Relaxed structures from a DFT study of Sn on Si's site at the C core of the Lomer edge dislocation in SiC (F-43m)

They can include metastable forms and reference structures, such as a clean host or a free molecule. Learned potentials proposed many of the starting structures, and made any amorphous part.

The defect in the dipole's cell (C280Si279Sn), relaxed in r2SCAN:
560
Lattice="15.3561 -15.482 -1.5404 15.3562 15.482 1.5401 0 0 12.3218" pbc="T T T"
Si 15.312 -13.831 0
C 13.912 -12.665 0
C 16.97 -12.738 0
Si 15.747 -9.4 0
Si 18.827 -9.443 0
Si 12.738 -9.32 0
Si 9.73 -9.208 0
C 20.431 -8.352 0
C 14.276 -8.263 0
C 17.313 -8.303 0
C 8.189 -8.196 0
C 11.271 -8.207 0
Si 6.65 -5.163 0
Si 9.726 -5.16 0
Si 12.733 -5.067 0
Si 15.731 -4.985 0
Si 18.821 -4.944 0
Si 21.967 -4.878 0
Si 25.121 -4.881 0
C 8.187 -4.175 0
C 5.179 -4.063 -0.001
C 11.195 -4.054 0
C 14.163 -3.902 0
C 17.215 -3.856 0
C 20.341 -3.787 0
C 26.748 -3.793 0
C 23.544 -3.692 0
Si 7.035 -1.039 0.001
Si 9.333 -1.032 0
Si 4.18 -0.689 0.003
Si 12.197 -0.673 0
Si 1.126 -0.593 0.002
Si 15.25 -0.579 0
Si 18.355 -0.512 0
Si 28.729 -0.523 0.002
Si 21.552 -0.361 0
Si 25.534 -0.368 0.002
C 15.065 -14.92 1.536
Si 14.069 -11.574 1.534
Si 17.124 -11.642 1.533
C 18.759 -10.563 1.54
C 15.664 -10.499 1.515
C 12.678 -10.377 1.541
Si 8.188 -7.183 1.54
Si 11.272 -7.185 1.54
Si 14.285 -7.192 1.54
Si 17.325 -7.189 1.54
Si 20.435 -7.201 1.54
Si 23.544 -7.207 1.54
C 6.641 -6.177 1.54
C 9.734 -6.175 1.54
C 12.775 -6.114 1.539
C 15.787 -6.079 1.54
C 18.868 -6.07 1.54
C 21.989 -6.034 1.54
Si 8.187 -3.172 1.539
Si 5.253 -3.024 1.54
Si 11.12 -3.008 1.537
Si 14.04 -2.816 1.539
Si 17.096 -2.754 1.539
Si 20.26 -2.659 1.538
Si 26.83 -2.67 1.54
Si 23.546 -2.537 1.54
C 6.769 -2.049 1.54
C 9.6 -2.042 1.538
C 3.932 -1.77 1.54
C 12.444 -1.754 1.539
C 15.464 -1.666 1.539
C 18.56 -1.608 1.539
C 28.527 -1.619 1.54
C 21.774 -1.476 1.539
C 25.313 -1.485 1.54
Si 6.233 1.433 1.54
Si 10.14 1.438 1.541
Si 3.049 1.586 1.54
Si 13.328 1.6 1.54
Si 16.418 1.663 1.54
Si 27.643 1.749 1.54
Si 19.439 1.759 1.54
Si 22.254 2.087 1.54
Si 24.831 2.084 1.54
C 8.188 2.409 1.54
C 4.779 2.653 1.54
C 11.596 2.657 1.541
C 14.763 2.758 1.54
C 17.816 2.83 1.541
C 20.701 3.049 1.54
C 26.386 3.044 1.54
C 23.544 3.322 1.54
Si 6.622 5.946 1.54
Si 9.753 5.945 1.54
Si 12.903 6.039 1.54
Si 15.984 6.084 1.54
Si 18.994 6.162 1.54
Si 22.003 6.274 1.54
C 8.187 7.111 1.54
C 11.299 7.128 1.54
C 14.417 7.176 1.54
C 17.455 7.216 1.54
C 20.461 7.274 1.54
Si 18.997 10.407 1.54
Si 12.91 10.531 1.54
Si 16 10.49 1.54
C 14.516 11.618 1.54
C 17.567 11.571 1.54
Si 15.742 -9.409 3.037
Si 15.31 -13.835 3.073
C 16.981 -12.759 3.058
C 13.897 -12.683 3.062
Si 18.828 -9.442 3.08
Si 12.736 -9.32 3.081
Si 9.728 -9.208 3.081
C 20.434 -8.351 3.081
C 14.276 -8.264 3.082
C 17.312 -8.304 3.083
C 8.187 -8.195 3.081
C 11.269 -8.206 3.081
Si 6.649 -5.162 3.08
Si 9.723 -5.157 3.079
Si 12.724 -5.056 3.072
Si 15.732 -4.983 3.079
Si 18.832 -4.931 3.072
Si 21.971 -4.875 3.079
Si 25.123 -4.88 3.08
C 8.185 -4.174 3.079
C 5.178 -4.062 3.081
C 11.188 -4.047 3.075
C 14.163 -3.901 3.078
C 17.217 -3.855 3.079
C 20.348 -3.779 3.075
C 26.749 -3.793 3.081
C 23.547 -3.691 3.08
Si 7.036 -1.04 3.08
Si 9.335 -1.035 3.08
Si 4.18 -0.69 3.078
Si 12.197 -0.674 3.08
Si 1.126 -0.593 3.078
Si 15.25 -0.58 3.08
Si 18.355 -0.513 3.08
Si 28.729 -0.523 3.079
Si 21.551 -0.362 3.08
Si 25.534 -0.369 3.079
C 5.896 0.375 3.08
C 10.477 0.379 3.08
C 2.803 0.497 3.074
C 13.576 0.517 3.08
C 16.665 0.577 3.081
C 19.762 0.674 3.08
C 27.317 0.66 3.077
C 22.724 1.07 3.08
C 24.36 1.066 3.08
Si 8.188 3.577 3.081
Si 4.907 3.759 3.08
Si 11.468 3.762 3.081
Si 14.608 3.85 3.081
Si 17.658 3.918 3.081
Si 20.609 4.101 3.081
Si 26.478 4.097 3.081
Si 23.544 4.287 3.081
C 6.596 4.783 3.081
C 9.779 4.783 3.081
C 12.971 4.921 3.081
C 16.067 4.992 3.081
C 19.054 5.108 3.081
C 22.014 5.269 3.081
C 25.075 5.268 3.081
Si 11.296 8.277 3.081
Si 14.406 8.287 3.081
Si 17.444 8.284 3.081
Si 20.459 8.294 3.081
C 9.743 9.446 3.081
C 12.864 9.405 3.081
C 15.943 9.397 3.081
C 18.954 9.362 3.081
Si 14.635 12.718 3.081
Si 17.691 12.653 3.08
C 16.267 13.802 3.081
C 15.648 -10.611 4.456
C 15.066 -14.912 4.62
Si 17.134 -11.673 4.587
Si 14.051 -11.6 4.591
C 18.759 -10.558 4.622
C 12.676 -10.377 4.622
Si 8.184 -7.182 4.621
Si 11.263 -7.179 4.619
Si 14.261 -7.162 4.607
Si 17.361 -7.153 4.603
Si 20.45 -7.195 4.618
Si 23.551 -7.206 4.621
C 6.639 -6.176 4.621
C 9.727 -6.17 4.619
C 12.757 -6.091 4.607
C 15.79 -6.078 4.62
C 18.892 -6.044 4.606
C 21.999 -6.03 4.62
Si 8.186 -3.172 4.62
Si 5.25 -3.02 4.621
Si 11.12 -3.01 4.619
Si 14.04 -2.818 4.62
Si 17.097 -2.755 4.62
Si 20.261 -2.66 4.619
Si 26.831 -2.669 4.621
Si 23.547 -2.536 4.62
C 6.769 -2.048 4.621
C 9.6 -2.044 4.62
C 3.929 -1.764 4.621
C 12.444 -1.755 4.62
C 15.464 -1.668 4.621
C 18.561 -1.609 4.62
C 28.528 -1.616 4.621
C 21.775 -1.476 4.62
C 25.316 -1.482 4.62
Si 6.235 1.433 4.62
Si 10.141 1.437 4.621
Si 3.056 1.577 4.61
Si 13.328 1.599 4.621
Si 16.418 1.663 4.621
Si 27.638 1.743 4.613
Si 19.438 1.759 4.621
Si 22.253 2.086 4.62
Si 24.83 2.084 4.621
C 8.19 2.408 4.621
C 4.781 2.652 4.62
C 11.596 2.656 4.621
C 14.763 2.758 4.621
C 17.815 2.83 4.621
C 20.7 3.049 4.621
C 26.384 3.044 4.621
C 23.542 3.321 4.62
Si 6.624 5.946 4.621
Si 9.754 5.945 4.621
Si 12.904 6.039 4.621
Si 15.984 6.084 4.621
Si 18.994 6.162 4.621
Si 22.002 6.274 4.621
C 8.189 7.111 4.621
C 11.3 7.128 4.621
C 14.418 7.176 4.621
C 17.455 7.216 4.621
C 20.461 7.274 4.621
Si 18.997 10.407 4.621
Si 12.911 10.531 4.621
Si 16 10.49 4.621
C 14.516 11.618 4.621
C 17.567 11.571 4.622
Si 15.311 -13.827 6.161
C 13.913 -12.659 6.161
C 16.967 -12.727 6.161
Sn 15.78 -9.407 6.161
Si 18.884 -9.427 6.161
Si 12.696 -9.309 6.161
Si 9.712 -9.207 6.161
C 20.476 -8.347 6.161
C 8.176 -8.193 6.161
C 11.237 -8.2 6.161
C 14.132 -8.152 6.161
C 17.493 -8.179 6.161
Si 6.648 -5.162 6.161
Si 9.722 -5.157 6.161
Si 12.727 -5.061 6.161
Si 15.733 -4.984 6.161
Si 18.832 -4.934 6.161
Si 21.973 -4.875 6.161
Si 25.125 -4.879 6.161
C 8.184 -4.173 6.161
C 5.177 -4.061 6.162
C 11.19 -4.05 6.161
C 14.163 -3.903 6.161
C 17.218 -3.856 6.161
C 20.348 -3.781 6.161
C 26.75 -3.792 6.161
C 23.548 -3.691 6.161
Si 7.036 -1.04 6.161
Si 9.335 -1.036 6.161
Si 4.177 -0.683 6.162
Si 12.197 -0.675 6.161
Si 1.125 -0.588 6.161
Si 15.25 -0.581 6.161
Si 18.356 -0.514 6.161
Si 28.731 -0.52 6.161
Si 21.552 -0.363 6.161
Si 25.536 -0.367 6.161
C 5.896 0.376 6.161
C 10.477 0.379 6.161
C 2.8 0.509 6.161
C 13.576 0.516 6.161
C 16.665 0.577 6.161
C 19.762 0.674 6.161
C 27.322 0.666 6.16
C 22.724 1.07 6.161
C 24.36 1.067 6.161
Si 8.19 3.576 6.161
Si 4.909 3.76 6.161
Si 11.469 3.761 6.161
Si 14.609 3.85 6.161
Si 17.657 3.918 6.161
Si 20.608 4.1 6.161
Si 26.475 4.097 6.161
Si 23.541 4.286 6.16
C 6.601 4.783 6.161
C 9.781 4.783 6.161
C 12.972 4.921 6.161
C 16.067 4.992 6.161
C 19.053 5.108 6.161
C 22.012 5.269 6.161
C 25.071 5.268 6.161
Si 11.299 8.277 6.161
Si 14.407 8.288 6.161
Si 17.444 8.284 6.161
Si 20.458 8.294 6.161
C 9.747 9.447 6.161
C 12.866 9.406 6.161
C 15.944 9.398 6.161
C 18.953 9.362 6.161
Si 14.635 12.72 6.161
Si 17.691 12.656 6.161
C 16.267 13.806 6.161
C 15.066 -14.912 7.702
Si 17.134 -11.673 7.735
Si 14.051 -11.6 7.731
C 18.759 -10.558 7.7
C 12.676 -10.377 7.7
Si 8.184 -7.182 7.702
Si 11.263 -7.179 7.703
Si 14.261 -7.162 7.716
Si 17.361 -7.153 7.719
Si 20.45 -7.195 7.704
Si 23.551 -7.206 7.701
C 6.638 -6.176 7.702
C 9.727 -6.17 7.703
C 12.757 -6.091 7.715
C 15.79 -6.078 7.702
C 18.892 -6.044 7.716
C 21.999 -6.03 7.702
Si 8.185 -3.172 7.702
Si 5.25 -3.019 7.702
Si 11.12 -3.01 7.703
Si 14.04 -2.818 7.702
Si 17.097 -2.755 7.702
Si 20.261 -2.66 7.703
Si 26.832 -2.668 7.701
Si 23.547 -2.536 7.702
C 6.769 -2.048 7.702
C 9.6 -2.044 7.702
C 3.929 -1.763 7.702
C 12.444 -1.755 7.702
C 15.464 -1.668 7.701
C 18.561 -1.609 7.702
C 28.528 -1.615 7.701
C 21.775 -1.476 7.702
C 25.316 -1.482 7.701
Si 6.234 1.434 7.701
Si 10.141 1.437 7.701
Si 3.048 1.593 7.701
Si 13.328 1.599 7.701
Si 16.418 1.663 7.701
Si 19.438 1.759 7.701
Si 27.644 1.752 7.701
Si 22.253 2.086 7.701
Si 24.83 2.083 7.701
C 8.19 2.409 7.701
C 4.78 2.655 7.701
C 11.596 2.656 7.701
C 14.763 2.757 7.701
C 17.815 2.83 7.701
C 20.7 3.049 7.701
C 26.384 3.044 7.701
C 23.543 3.321 7.701
Si 6.644 5.948 7.701
Si 9.762 5.946 7.701
Si 12.906 6.039 7.701
Si 15.984 6.084 7.701
Si 18.992 6.162 7.701
Si 21.997 6.274 7.701
C 8.204 7.112 7.701
C 11.305 7.128 7.701
C 14.419 7.176 7.701
C 17.454 7.216 7.701
C 20.457 7.274 7.701
Si 18.996 10.408 7.702
Si 12.912 10.532 7.701
Si 16 10.49 7.701
C 14.517 11.619 7.702
C 17.567 11.572 7.702
C 15.648 -10.611 7.867
Si 15.31 -13.835 9.249
Si 18.828 -9.442 9.242
Si 12.736 -9.32 9.241
Si 9.728 -9.208 9.241
C 20.433 -8.351 9.241
C 14.276 -8.264 9.24
C 17.312 -8.304 9.239
C 8.187 -8.195 9.241
C 11.269 -8.206 9.241
Si 6.648 -5.162 9.242
Si 9.722 -5.156 9.244
Si 12.724 -5.056 9.25
Si 15.732 -4.983 9.243
Si 18.832 -4.931 9.249
Si 21.971 -4.875 9.243
Si 25.123 -4.88 9.242
C 8.184 -4.173 9.243
C 5.177 -4.061 9.242
C 11.188 -4.047 9.247
C 14.163 -3.901 9.244
C 17.217 -3.855 9.243
C 20.348 -3.779 9.247
C 26.749 -3.792 9.242
C 23.547 -3.691 9.242
Si 7.036 -1.04 9.242
Si 9.335 -1.035 9.242
Si 4.177 -0.683 9.241
Si 12.197 -0.674 9.242
Si 1.125 -0.588 9.242
Si 15.25 -0.58 9.242
Si 18.355 -0.513 9.242
Si 28.731 -0.52 9.242
Si 21.551 -0.362 9.242
Si 25.536 -0.367 9.242
C 5.896 0.376 9.242
C 10.477 0.379 9.242
C 2.799 0.509 9.242
C 13.576 0.517 9.242
C 16.665 0.577 9.242
C 19.762 0.674 9.242
C 27.322 0.666 9.242
C 22.724 1.07 9.242
C 24.36 1.067 9.242
Si 8.19 3.577 9.242
Si 4.909 3.76 9.242
Si 11.469 3.761 9.242
Si 14.609 3.85 9.241
Si 17.657 3.918 9.241
Si 20.608 4.1 9.242
Si 26.475 4.097 9.241
Si 23.542 4.286 9.242
C 6.6 4.783 9.241
C 9.781 4.783 9.242
C 12.972 4.921 9.242
C 16.067 4.992 9.241
C 19.053 5.108 9.241
C 22.012 5.269 9.241
C 25.071 5.268 9.241
Si 11.3 8.278 9.242
Si 14.407 8.288 9.241
Si 17.444 8.284 9.242
Si 20.458 8.295 9.242
C 9.748 9.447 9.242
C 12.866 9.406 9.242
C 15.944 9.398 9.242
C 18.953 9.362 9.242
Si 14.635 12.72 9.242
Si 17.69 12.657 9.242
C 16.267 13.808 9.242
C 16.98 -12.759 9.264
C 13.897 -12.683 9.26
Si 15.742 -9.409 9.285
C 15.065 -14.92 10.786
Si 14.069 -11.574 10.788
Si 17.124 -11.642 10.789
C 18.759 -10.563 10.782
C 15.664 -10.498 10.807
C 12.678 -10.377 10.781
Si 8.188 -7.184 10.782
Si 11.272 -7.185 10.782
Si 14.285 -7.192 10.782
Si 17.325 -7.189 10.782
Si 20.435 -7.201 10.782
Si 23.544 -7.207 10.782
C 6.641 -6.178 10.781
C 9.734 -6.175 10.782
C 12.775 -6.114 10.783
C 15.787 -6.079 10.782
C 18.868 -6.07 10.782
C 21.989 -6.034 10.782
Si 8.186 -3.171 10.783
Si 5.251 -3.02 10.782
Si 11.12 -3.008 10.785
Si 14.04 -2.816 10.783
Si 17.096 -2.754 10.783
Si 20.261 -2.659 10.784
Si 26.831 -2.669 10.782
Si 23.546 -2.536 10.782
C 6.769 -2.048 10.782
C 9.599 -2.042 10.784
C 3.929 -1.764 10.781
C 12.444 -1.754 10.783
C 15.464 -1.666 10.783
C 18.56 -1.608 10.783
C 28.527 -1.616 10.782
C 21.775 -1.476 10.783
C 25.315 -1.482 10.782
Si 6.235 1.433 10.782
Si 10.141 1.438 10.782
Si 3.056 1.577 10.793
Si 13.328 1.6 10.782
Si 16.418 1.663 10.782
Si 27.638 1.743 10.79
Si 19.438 1.759 10.782
Si 22.253 2.086 10.782
Si 24.83 2.084 10.782
C 8.19 2.409 10.782
C 4.781 2.653 10.783
C 11.596 2.656 10.782
C 14.763 2.758 10.782
C 17.815 2.83 10.782
C 20.7 3.049 10.782
C 26.384 3.044 10.782
C 23.542 3.322 10.782
Si 6.624 5.946 10.782
Si 9.754 5.945 10.782
Si 12.904 6.039 10.782
Si 15.984 6.084 10.782
Si 18.994 6.162 10.782
Si 22.002 6.274 10.782
C 8.189 7.111 10.782
C 11.3 7.128 10.782
C 14.418 7.176 10.782
C 17.455 7.216 10.782
C 20.461 7.274 10.782
Si 18.996 10.408 10.782
Si 12.911 10.532 10.782
Si 16 10.49 10.782
C 14.516 11.619 10.782
C 17.567 11.572 10.782
C 5.895 0.375 12.322
C 10.477 0.38 12.322
C 2.803 0.497 12.328
C 13.576 0.518 12.322
C 16.665 0.579 12.322
C 19.762 0.675 12.322
C 27.317 0.66 12.325
C 22.725 1.071 12.322
C 24.36 1.067 12.322
Si 8.188 3.577 12.322
Si 4.907 3.76 12.322
Si 11.468 3.762 12.322
Si 14.608 3.85 12.322
Si 17.658 3.918 12.322
Si 20.609 4.101 12.322
Si 26.478 4.097 12.321
Si 23.544 4.287 12.322
C 6.596 4.783 12.322
C 9.779 4.783 12.322
C 12.971 4.921 12.322
C 16.067 4.992 12.322
C 19.054 5.108 12.322
C 22.014 5.269 12.322
C 25.075 5.268 12.322
Si 11.296 8.277 12.322
Si 14.406 8.287 12.322
Si 17.444 8.284 12.322
Si 20.459 8.294 12.322
C 9.743 9.446 12.322
C 12.864 9.405 12.322
C 15.943 9.397 12.322
C 18.954 9.361 12.322
Si 14.635 12.72 12.322
Si 17.69 12.656 12.322
C 16.267 13.806 12.322
